Calculated properties

DFT-r2SCAN run on BaYCuSeS2 (space group Cmcm) finished: volume per atom = 24.5 Å3/atom
DFT-r2SCAN run on CSe4Y5 (space group #87) finished: volume per atom = 22.6 Å3/atom